Computed values

Q: What does PET-OMat-S+D3(BJ) (machine-learned potential) give for the (010) facet of Ti<sub>2</sub>PtNiSi<sub>2</sub> in Pmc2<sub>1</sub>, #26 (14.5 Å film)?
A: The surface energy γ is 3.02 J/m².

Q: What does DFT-PBE give for the (11-20) facet of Na3As-type Li<sub>3</sub>P (8.5 Å film)?
A: The surface energy γ is 0.69 J/m².

Task: estimate the DFT-PBEsol result for the (11-20) facet of WC-type MoN in P-6m2, #187 (7.1 Å film).
Answer: surface energy γ 2.28 J/m²

Task: estimate the DFT-r2SCAN result for the (11-20) facet of CrMo<sub>3</sub>C<sub>2</sub>N<sub>2</sub> in P-6m2, #187 (7.1 Å film) (remark: doubtful: it includes the strain energy of another functional's geometry).
Answer: surface energy γ 2.92 J/m²